{"formula": "Pd", "case": "thin (111)-oriented layer, thickness ≈ 11 Å, Co substituted for the outermost Pd", "xc": "DFT-LDA", "density of states within about 0.2 eV of the Fermi level [states/eV per atom]": 1.268, "spin polarisation near the Fermi level [%]": -65.49, "largest spin moment on one atom [μB]": 1.985}
{"formula": "Ga3Al5Sb8", "sg": "Cm", "xc": "DFT (PBE)", "volume [Å³ per atom]": 30}
{"formula": "Mg2Zn2S3Se", "sg": "P3m1", "xc": "DFT-LDA", "remark": "doubtful: it includes the strain energy of another functional's geometry", "formation energy [eV per atom]": -1.1}
{"formula": "Sn3Si2CGe4", "sg": "Imm2", "xc": "r2SCAN meta-GGA", "remark": "doubtful", "density of states within about 0.2 eV of the Fermi level [states/eV per atom]": 0.048}
{"formula": "Ni", "case": "(1 1 0) surface plane, 11.2 Å slab", "xc": "DFT (PBEsol)", "density of states within about 0.2 eV of the Fermi level [states/eV per atom]": 1.909, "spin polarisation near the Fermi level [%]": -79.67, "largest spin moment on one atom [μB]": 0.778}
{"formula": "SnO2", "sg": "P42/nmc", "case": "(1 0 0) surface plane, 10.8 Å slab", "xc": "HSE06 hybrid DFT", "electron affinity [eV]": 6.0, "measured": "SnO2 (P42/mnm): electron affinity = 4.8 eV"}
{"formula": "SnGeSeTe", "sg": "R3m", "case": "(11-20) surface plane, 8.4 Å slab", "xc": "r²SCAN+SOC", "remark": "doubtful: it includes the strain energy of another functional's geometry", "surface energy [J/m²]": 0.2}
{"formula": "NbW4", "sg": "Fmmm", "case": "(0 1 0) surface plane, 6.7 Å slab", "xc": "DFT (PBEsol)", "surface energy [J/m²]": 3.5}
{"formula": "CuNi2I6", "sg": "C2/m", "case": "isolated sheet, 1 ML", "xc": "PBE+D3(BJ)", "remark": "not the ground state", "formation energy [eV per atom]": -0.3}
{"formula": "AlAs", "sg": "I-4m2", "case": "Se substituting for As, under -1% of biaxial strain in the (001) plane, 1 in 27", "xc": "DFT (PBEsol)", "remark": "doubtful", "substitution energy [eV]": 0.1}
{"formula": "hcp Al", "sg": "P63/mmc", "case": "(10-10) surface plane, 9.8 Å slab", "xc": "DFT (PBE)", "remark": "doubtful: it includes the strain energy of another functional's geometry", "surface energy [J/m²]": 0.8, "measured": "Al (fcc, Fm-3m): mean surface energy = 1.14 J/m²"}
{"formula": "LaCuOSe", "sg": "P4/nmm", "case": "(100) surface, 8.1 Å film", "xc": "rVV10", "ionization energy [eV]": 3.8}
{"formula": "MgCu2-type ZrV2", "case": "Nb_{Zr} center, 1/8 substitution", "xc": "SevenNet-0 (machine-learned potential)", "substitution energy [eV]": -0.2}
{"formula": "beta-tin Si", "case": "Sb_{Si} center, 1/48 substitution", "xc": "DFT-LDA", "substitution energy [eV]": 0.7}
{"formula": "Fe2SSe", "sg": "P4mm", "case": "sheet, 3 layers", "xc": "rev-vdW-DF2", "remark": "doubtful", "cleavage energy [J/m²]": 0.4}
{"formula": "SrAl4", "sg": "I4/mmm", "xc": "revTPSS", "density of states within about 0.4 eV of the Fermi level [states/eV per atom]": 0.291}